DFT results

At the DFT-r2SCAN level, La2Ni4ZnSn3 in P-4m2 shows an occupation n_5d per La atom of 2.3, a normalized first moment of the occupied La 5d projected density of states about EF of -2.37 eV, an occupation n_4f per La atom of 0.2, a normalized first moment of the occupied La 4f projected density of states about EF of -1.62 eV, an occupation n_3d per Ni atom of 8.9 and a normalized first moment of the occupied Ni 3d projected density of states about EF of -1.66 eV.
At the DFT-r2SCAN level, Hf3NiRhAuAl3 in P-6 shows an occupation n_5d per Hf atom of 3.0, a normalized first moment of the occupied Hf 5d projected density of states about EF of -2.80 eV, an occupation n_3d per Ni atom of 8.9, a normalized first moment of the occupied Ni 3d projected density of states about EF of -2.53 eV, an occupation n_4d per Rh atom of 8.2 and a normalized first moment of the occupied Rh 4d projected density of states about EF of -3.49 eV.